When rhombohedral Na3Ni4(BO3)4 (No. 146) is calculated with r²SCAN+U, the magnetization M is 0.00 μB/atom.
When InCrO3 (Pnma) is calculated with DFT-PBE, the magnetization M is 0.00 μB/atom.
When hexagonal lanthanum triiodide (No. 174) is calculated with DFT (r2SCAN), the formation energy per atom is -1.75 eV/atom. In the lab, LaI3 (Cmcm) shows a formation enthalpy of -166.9 kcal/mol.
When monoclinic K2PtBi2 (No. 14) is calculated with r²SCAN+rVV10, the bulk modulus B is 34 GPa.
We ran DFT (r2SCAN) on tetragonal thallium oxychloride (No. 129) and found that its magnetization M is 0.00 μB/atom.
We ran r²SCAN+rVV10 on rhombohedral La2GeTe (No. 166) and found that its formation energy per atom is -1.49 eV/atom.
We ran a test of r²SCAN+U's magnetic order (no splitting calculated) on orthorhombic CsSnVF6 (No. 74) and found that its average altermagnetic spin splitting (HSE06) is 0.000 eV.
When tetragonal vanadium beryllide (No. 139) is calculated with DFT-PBE, the formation energy per atom is -0.10 eV/atom.